Computed values

When a C atom (bonded to 2 H, C and S) of intact adsorbed BuSH on TaN(100) (cubic, clean, distorted) (coverage 0.65 per nm²) is calculated with RPBE ΔSCF on r2SCAN+rVV10 geometries (remark: its lab check passed, but had no case like this; the thin slab distorts; the surface is metastable, as it has a lower form; the slab is probably too thin, so it may be 0.4 eV off), the core-level C 1s binding energy (from the Fermi level, calibrated to one measured line) is 286.13 eV. When dissociation of adsorbed H2 into 2 adsorbed H atoms on Rh(111) at a F precoverage of 11.9 nm⁻² (1.01 nm² cell) is calculated with harmonic transition-state theory on optB88-vdW//rev-vdW-DF2 (remark: the same calculation in rev-vdW-DF2 missed its lab check on clean surfaces' barriers; the saddle has no imaginary mode on a rigid slab; the saddle is mainly another motion than the bond's breaking), the log10 of the forward rate constant in s⁻¹ (200 °C) is 4.9, the log10 of the forward rate constant in s⁻¹ (300 °C) is 6.2, the log10 of the forward rate constant in s⁻¹ (400 °C) is 7.2, the log10 of the backward rate constant in s⁻¹ (300 °C, per site at unit coverages) is 13.1 and the log10 of the reaction probability per collision from the gas (300 °C, if the layer doesn't block it) is -6.7. We ran r2SCAN on an O atom (bonded to 2 In and 1 Zn; 2.44 Å from the defect) at an O vacancy with one H 2.7 Å away (charge -1; as H on metal; the missing O was bonded to 2 In and 1 Ga; the metals nearest to the vacant site are In at 1.5 Å, Ga at 1.7 Å, In at 2.9 Å, Zn at 3.2 Å and In at 3.3 Å) in amorphous oxide with a metal composition of In:Ga:Zn = 3:1:1 (remark: such values missed their lab check; a learned potential made the glass; metals trap two of the electrons, and in HSE06 such forms are almost never as stable as charge +1; includes a lasting rearrangement of the glass) and found that its quadrupole coupling C_Q of ¹⁷O is 3.92 MHz and its field-gradient asymmetry η is 0.64. We ran rev-vdW-DF2 on SnSSe on ZrSe2 with the Se plane at the interface (Se-Sn-S upward), midway between AbC AbC and AbC BcA stacking (sites lettered from the bottom, anions in capitals, strained to a common lattice) (remark: not checked against measurements) and found that its electrostatic potential step (vacuum above minus below) is -334.6 mV. We ran transition-state theory on rev-vdW-DF2 with r2SCAN+rVV10's prefactor on an isolated Mn adatom on the bare NiAl(110) surface (remark: the same calculation in r2SCAN+rVV10 missed its lab check on barriers) and found that its rate per path of hopping in the easiest direction (25 °C) is 420000 s⁻¹, its rate per path of hopping in the easiest direction (100 °C) is 1.1e+07 s⁻¹, its rate per path of hopping in the easiest direction (250 °C) is 4.9e+08 s⁻¹ and its rate per path of hopping in the easiest direction (400 °C) is 3.9e+09 s⁻¹. When AlClF2 adsorbed on the Al-terminated Ni2Al3(10-11) surface is calculated with RPBE//rev-vdW-DF2 (remark: the same calculation in rev-vdW-DF2 missed its lab check), the adsorption energy (negative if bound) is -2.01 eV and the formation energy (against Al(s), HCl(g), HF(g) and H2(g)) is -5.32 eV. When CoCp2 adsorbed on bare GaAs(110) (coverage 0.74 per nm², intact) is calculated with ωB97M-V//r2SCAN+rVV10 (remark: the same calculation in r2SCAN+rVV10 missed its lab check), the adsorption energy (negative if bound) is -0.89 eV. When O interstitial near the amorphous HfO2/amorphous In2O3 interface (5.0 Å into the amorphous In2O3 from interface 2, bonded to 2 In + 1 O at charge +2, bonded to 3 In at charge -2) is calculated with HISS (remark: one site in one model; a metastable level in HSE06; the glass itself may hold the carrier; the defect moves or rebonds away from this site; its depth differs with its charge; the same calculation in HSE06 missed its lab check), the transition level above valence band of amorphous In2O3 (+2/+1) is 2.40 eV.